Simulation summary

crystal & symmetry & system & functional & mean density of states in a window of roughly ±0.2 eV centred on EF [states/eV per atom] \\
\hline
MgNi₄Ga₃ & R3̄m & (101̄0) surface plane, 5.9 Å thin film & r²SCAN+rVV10 & 0.586 \\